DFT results

When a t-HfO2 (112) slab in vacuum (P42/nmc, 8 cation layers) (top and bottom surfaces each with 1 O swapped for as many NH per 36 Å², Miller indices of the 3.6 × 3.6 × 5.2 Å cell) is calculated with HSE06 on r2SCAN+rVV10 geometries (remark: not checked against measurements; it may have no barrier to the lower form; sensitive to the arrangement of H; only metastable; the k-mesh can miss a band edge), the ionization energy averaged over both surfaces is 6.25 eV, the mean of the top- and bottom-surface EAs is 1.73 eV and the calculated bandgap energy (counting any surface states) is 4.52 eV.

We ran one-shot HSE06 on r2SCAN+rVV10 orbitals and geometries on a free-standing (110) film of 8 cation layers cut from polar orthorhombic (Pca21) Hf0.5Zr0.5O2 (polar axis c, Hf and Zr in alternate planes, with 2 × (O replaced by 2 F) on each face per 37 Å² cell) (remark: not checked against measurements; the k-mesh can miss a band edge) and found that its ionization energy averaged over both surfaces is 10.44 eV, its mean of the top- and bottom-surface EAs is 4.48 eV and its calculated bandgap energy (counting any surface states) is 5.96 eV.

When a substrate-free ZrO2 film 5 cation layers thick, cut parallel to the (001) plane of the non-polar Pbcn crystal (indices based on a 5.0 × 5.6 × 5.2 Å unit cell, bare surfaces) is calculated with r2SCAN+rVV10 (remark: the same calculation in HSE06 missed its lab check; the Pbcn crystal isn't quite a minimum; the k-mesh can miss a band edge), the ionisation energy from the bulk band edge (face with the higher vacuum level) is 8.08 eV and the bulk-based ionization potential (IP) of the surface with lower E_vac is 6.92 eV.